First-principles data

Hg2GeTe4 (space group Pc) was studied in G₀W₀@r2SCAN (with r2SCAN's spin-orbit coupling added), where its theoretical G0W0+SOC direct band gap equals 0.68 eV and its theoretical minimum direct gap minus fundamental gap from G0W0 with spin-orbit coupling equals 0.00 eV.
Sc3SiTe2 (space group C2/m) was studied in r2SCAN meta-GGA, where its enthalpy of formation equals -1.20 eV per atom.